* CaAl2S2Se2 [Cccm], neutral Ca vacancy, 56-atom cell: DFT-HSE06 (remark: doubtful) net μ_spin per cell 2 μB
* alpha-AgGaO2, Bi_Ag, site fraction 1/13: DFT-r2SCAN net μ_spin per cell 2 μB
* rhombohedral MnGa [R-3m], Si_Ga (site 1 of 3), site fraction 1/13: DFT-r2SCAN (remark: doubtful) net μ_spin per cell 35.42 μB
* SrMnF6 [R-3m], Cl substituting for F, 1 in 24: AM05 net μ_spin per cell 12 μB, maximum local spin moment 2.347 μB
* orthorhombic Sr2Ni4Ga3Sn [C222], Fe_Ni (site 2 of 3), site fraction 1/12: DFT-PBEsol (remark: doubtful) net μ_spin per cell 1.527 μB
* triclinic K2PbO2 [P-1], F_O (site 1 of 4), site fraction 1/16: DFT-PBEsol net μ_spin per cell 1 μB
* rhombohedral Na2MnTeO6 [R3], Se_O (3-fold site), site fraction 1/24: DFT-r2SCAN net μ_spin per cell 12 μB, maximum local spin moment 2.673 μB
* monoclinic HfS3 [P21/m], Co_Hf, site fraction 1/8: optB88-vdW (remark: doubtful: the moment doesn't fit the electron count, so bands are partly filled on this k-mesh) net μ_spin per cell 0.860 μB, maximum local spin moment 0.488 μB